First-principles data

Formula; Space group; Case; Functional; Remark; Result
GeSi3; No. 156; P dopant on a Si site (PSi) (site 8 of 12), 1 in every 48 substituted; r2SCAN; doubtful: the moment doesn't fit the electron count, so bands are partly filled on this k-mesh; "total magnetic moment per cell 0.778 μ_B; largest on-site spin moment 0.036 μ_B"
α-magnesium antimonide; -; Ag dopant on a Mg site (AgMg) (6-fold site), (0001)-oriented, in-plane biaxial strain of -1.5%, 1 of 27 sites doped; PBEsol; doubtful; "total magnetic moment per cell 0.500 μ_B; largest on-site spin moment 0.049 μ_B"
MgCdTe2; No. 115; Bi dopant on a Mg site (BiMg), 1 in every 8 substituted; PBE; doubtful; total magnetic moment per cell 0.923 μ_B
Ba2SrZr2SnO9; No. 65; Cl dopant on an O site (ClO) (site 2 of 4), 1 in every 18 substituted; optB86b-vdW; doubtful; "total magnetic moment per cell 0.316 μ_B; largest on-site spin moment 0.069 μ_B"
In2GaAl2As5; No. 8; Pb dopant on an In site (PbIn) (site 2 of 2), 1 in every 6 substituted; r2SCAN+rVV10; doubtful; "total magnetic moment per cell 0.280 μ_B; largest on-site spin moment 0.035 μ_B"
MgScGaSnN4; No. 6; C dopant on a N site (CN) (next to 1 Ga, 2 Mg and 1 Sn), at a (100) biaxial strain of +3.6% (ordered structure's axes), site fraction 1/16; PBEsol; -; "total magnetic moment per cell 1 μ_B; largest on-site spin moment 0.395 μ_B"
In2ScAlO6; No. 187; neutral Sc vacancy (VSc), supercell of 40 atoms; PBE; -; "total magnetic moment per cell 3 μ_B; largest on-site spin moment 0.555 μ_B"
Hf3ZrS5Se3; Cm; V substituting for Hf (next to 4 S and 2 Se), 1 in 6; r2SCAN+D3(BJ); -; "total magnetic moment per cell 1 μ_B; largest on-site spin moment 1.268 μ_B"
Cd3Hg3Se2STe3; No. 8; neutral Te-on-Hg antisite (TeHg) (site 2 of 2), supercell of 36 atoms; r2SCAN; doubtful; total magnetic moment per cell 0.000 μ_B
YInN2; No. 166; neutral Y vacancy (VY), supercell of 28 atoms; PBEsol; -; "total magnetic moment per cell 3.001 μ_B; largest on-site spin moment 0.223 μ_B"
GeSi3O8; No. 65; neutral Si vacancy (VSi) (site 1 of 2), supercell of 24 atoms; PBEsol; doubtful: the moment doesn't fit the electron count, so bands are partly filled on this k-mesh; "total magnetic moment per cell 3.657 μ_B; largest on-site spin moment 0.444 μ_B"
nitratine (sodium nitrate); -; neutral N self-interstitial (N_i), supercell of 30 atoms; r2SCAN; -; "total magnetic moment per cell 1 μ_B; largest on-site spin moment 0.212 μ_B"